DFT results

With scalar-relativistic r2SCAN, we obtain for an isolated pair of neutral Cs and Hg atoms (lowest electronic state found, spin-unrestricted) a spin-squared expectation value ⟨S²⟩ at 0.9 Å of 0.76, a spin-squared expectation value ⟨S²⟩ at 1 Å of 0.77, a spin-squared expectation value ⟨S²⟩ at 1.1 Å of 0.77, a spin-squared expectation value ⟨S²⟩ at 1.2 Å of 0.76, a spin-squared expectation value ⟨S²⟩ at 1.3 Å of 0.76 and a spin-squared expectation value ⟨S²⟩ at 1.4 Å of 0.76.